Computed values

hcp Li (P63/mmc)
functional: DFT (PBEsol)
ρλ along the c-axis: 9.322 10⁻¹⁶ Ω m²

AlB2-type titanium diboride
functional: DFT (r2SCAN)
ρλ along the c-axis: 27.73 10⁻¹⁶ Ω m²

Ge4 Ti1 W1 (P4/mmm, No. 123)
functional: DFT (PBEsol)
ρλ along the c-axis: 21.70 10⁻¹⁶ Ω m²

Au5Sn (R32)
functional: DFT (PBEsol)
ρλ along the c-axis: 16.61 10⁻¹⁶ Ω m²

beryllium (P63/mmc, No. 194)
functional: DFT (PBEsol)
ρλ along the c-axis: 23.83 10⁻¹⁶ Ω m²

beta-LiAl (Fd-3m), +3% uniaxial strain along [111]
functional: DFT (PBEsol)
ρλ along the c-axis: 23.77 10⁻¹⁶ Ω m²
strain energy per atom: 4.535 meV per atom
axial stress under uniaxial loading (tensile positive): 3.163 GPa

L12 ScGa3 (Pm-3m), -1.5% biaxial strain in the (111) plane
functional: DFT (r2SCAN)
ρλ along the c-axis: 8.684 10⁻¹⁶ Ω m²
strain energy per atom: 3.925 meV per atom
average in-plane normal stress (+ tensile, − compressive): -2.397 GPa

silver subfluoride (Ag2F)
functional: DFT (PBEsol)
ρλ along the c-axis: 69.92 10⁻¹⁶ Ω m²

hcp zinc, +2.4% (0001) biaxial strain, out-of-plane dimension fixed
functional: DFT (r2SCAN)
ρλ along the c-axis: 6.960 10⁻¹⁶ Ω m²
strain energy per atom: 12.22 meV per atom
average in-plane normal stress (+ tensile, − compressive): 4.915 GPa

Al1 C1 Ti3 (Pm-3m, No. 221), -2.25% (001) biaxial strain, out-of-plane dimension fixed
functional: DFT (PBEsol)
ρλ along the c-axis: 13.88 10⁻¹⁶ Ω m²
strain energy per atom: 19.96 meV per atom
average in-plane normal stress (+ tensile, − compressive): -10.60 GPa

Ge4 Ta1 W1 (P4/mmm, No. 123)
functional: DFT (r2SCAN)
ρλ along the c-axis: 45.19 10⁻¹⁶ Ω m²

tetragonal BaNi2As2
functional: DFT (PBEsol)
ρλ along the c-axis: 22.52 10⁻¹⁶ Ω m²

D022 TiAl3 (I4/mmm)
functional: DFT (PBEsol)
ρλ along the c-axis: 14.66 10⁻¹⁶ Ω m²

hcp hafnium
functional: DFT (r2SCAN)
ρλ along the c-axis: 12.24 10⁻¹⁶ Ω m²

C1 Hf2 O1 (R3m, No. 160), constrained to the Hf2CN lattice
functional: DFT (r2SCAN)
ρλ along the c-axis: 18.25 10⁻¹⁶ Ω m²

Li1 Pt1 (P-6m2, No. 187)
functional: DFT (PBE)
ρλ along the c-axis: 28.68 10⁻¹⁶ Ω m²

C15 HfW2 (Fd-3m), -0.5% uniaxial strain along [111]
functional: DFT (PBEsol)
ρλ along the c-axis: 14.44 10⁻¹⁶ Ω m²
strain energy per atom: 0.395 meV per atom
axial stress under uniaxial loading (tensile positive): -1.395 GPa

B1 C2 Pd2 (I4/mmm, No. 139)
functional: DFT (r2SCAN)
ρλ along the c-axis: 17.05 10⁻¹⁶ Ω m²

TiTa2C3 (P-3m1), on the lattice of ZrTa2C3
functional: DFT (PBEsol)
ρλ along the c-axis: 9.151 10⁻¹⁶ Ω m²

α′-Ag3In, biaxial ε∥ = -0.5%, (001) plane
functional: DFT (PBEsol)
ρλ along the c-axis: 9.250 10⁻¹⁶ Ω m²

C2 Hf1 Ta1 V1 (R3m, No. 160), constrained to the TiTaVC2 lattice
functional: DFT (PBEsol)
ρλ along the c-axis: 22.23 10⁻¹⁶ Ω m²

LaRhSi3 (I4mm), on the lattice of LaRhGe3
functional: DFT (r2SCAN)
ρλ along the c-axis: 18.43 10⁻¹⁶ Ω m²

δ-tungsten carbide, +3% (0001) biaxial strain, out-of-plane dimension fixed
functional: DFT (r2SCAN)
ρλ along the c-axis: 38.87 10⁻¹⁶ Ω m²
strain energy per atom: 52.94 meV per atom
average in-plane normal stress (+ tensile, − compressive): 25.18 GPa

C2 Ta1 Zr1 (P4/mmm, No. 123), 1/1 superlattice
functional: DFT (PBEsol)
ρλ along the c-axis: 9.441 10⁻¹⁶ Ω m²

Al3 As1 N2 (P3m1, No. 156)
functional: DFT (PBEsol)
ρλ along the c-axis: 23.24 10⁻¹⁶ Ω m²

L11 PtCu (R-3m, No. 166), biaxial ε∥ = +2%, (0001) plane
functional: DFT (r2SCAN)
ρλ along the c-axis: 18.31 10⁻¹⁶ Ω m²
average in-plane normal stress (+ tensile, − compressive): 6.857 GPa

Ir1 La1 Si3 (I4mm, No. 107)
functional: DFT (r2SCAN)
ρλ along the c-axis: 18.19 10⁻¹⁶ Ω m²

Hf2Ge (I4/mcm), +1.5% biaxial strain in the (001) plane, other dimensions held
functional: DFT (PBEsol)
ρλ along the c-axis: 10.34 10⁻¹⁶ Ω m²
strain energy per atom: 8.899 meV per atom
average in-plane normal stress (+ tensile, − compressive): 4.826 GPa

Pt2Si3 (P-3m1)
functional: DFT (PBEsol)
ρλ along the c-axis: 11.34 10⁻¹⁶ Ω m²

NiAs-type TiAs (P63/mmc)
functional: DFT (PBEsol)
ρλ along the c-axis: 8.989 10⁻¹⁶ Ω m²

hcp magnesium
functional: LDA (VWN)
ρλ along the c-axis: 8.322 10⁻¹⁶ Ω m²

β-molybdenum diboride (R-3m, No. 166), biaxial ε∥ = +0.5%, (0001) plane
functional: DFT (PBEsol)
ρλ along the c-axis: 6.793 10⁻¹⁶ Ω m²
strain energy per atom: 0.918 meV per atom
average in-plane normal stress (+ tensile, − compressive): 3.150 GPa